* melt-quenched amorphous Al0.58La0.42O0.64N0.57: r2SCAN+rVV10 (remark: a learned potential made the glass; this method failed its lab check; its conductivities tend to be low) Allen–Feldman κ at 100 K 0.355 W/(m·K), Allen–Feldman κ at 150 K 0.516 W/(m·K), Allen–Feldman κ at 200 K 0.635 W/(m·K), Allen–Feldman κ at 250 K 0.721 W/(m·K), Allen–Feldman κ at 400 K 0.859 W/(m·K), Allen–Feldman κ at 500 K 0.902 W/(m·K)
* melt-quenched amorphous La2O3-HfO2 (molar ratio 60:40): r2SCAN+rVV10 (remark: a learned potential made the glass; this method failed its lab check; its conductivities tend to be low) Allen–Feldman κ at 100 K 0.433 W/(m·K), Allen–Feldman κ at 150 K 0.566 W/(m·K), Allen–Feldman κ at 200 K 0.654 W/(m·K), Allen–Feldman κ at 250 K 0.711 W/(m·K), Allen–Feldman κ at 400 K 0.792 W/(m·K), Allen–Feldman κ at 500 K 0.816 W/(m·K)
* melt-quenched amorphous Si0.55B0.29C0.05H0.11 (2.268 g/cc): r2SCAN+rVV10 (remark: a learned potential made the glass; this method failed its lab check; its conductivities tend to be low) Allen–Feldman κ at 600 K 0.767 W/(m·K)
* melt-quenched amorphous Zr0.56Hf0.37La0.07O1.09N0.59: r2SCAN+rVV10 (remark: a learned potential made the glass; this method failed its lab check; its conductivities tend to be low) Allen–Feldman κ at 600 K 0.986 W/(m·K)
* melt-quenched amorphous In2O3-Ga2O3-ZnO-SiO2 (molar ratio 43:13.3:26.6:17.2): r2SCAN+rVV10 (remark: a learned potential made the glass; this method failed its lab check; its conductivities tend to be low) Allen–Feldman κ at 600 K 0.816 W/(m·K)
* melt-quenched amorphous Si0.77Ca0.23O0.67N0.73: r2SCAN+rVV10 (remark: a learned potential made the glass; this method failed its lab check; its conductivities tend to be low) Allen–Feldman κ at 100 K 0.431 W/(m·K), Allen–Feldman κ at 150 K 0.640 W/(m·K), Allen–Feldman κ at 200 K 0.791 W/(m·K), Allen–Feldman κ at 250 K 0.900 W/(m·K), Allen–Feldman κ at 400 K 1.09 W/(m·K), Allen–Feldman κ at 500 K 1.16 W/(m·K)
* melt-quenched amorphous SiO2-La2O3-TiO2 (molar ratio 62.9:14.3:22.9): r2SCAN+rVV10 (remark: a learned potential made the glass; this method failed its lab check; its conductivities tend to be low) Allen–Feldman κ at 100 K 0.370 W/(m·K), Allen–Feldman κ at 150 K 0.497 W/(m·K), Allen–Feldman κ at 200 K 0.586 W/(m·K), Allen–Feldman κ at 250 K 0.650 W/(m·K), Allen–Feldman κ at 400 K 0.764 W/(m·K), Allen–Feldman κ at 500 K 0.805 W/(m·K)
* melt-quenched amorphous Si0.72N0.06H0.22 (1.981 g/cc): r2SCAN+rVV10 (remark: a learned potential made the glass; this method failed its lab check; its conductivities tend to be low) Allen–Feldman κ at 600 K 0.569 W/(m·K)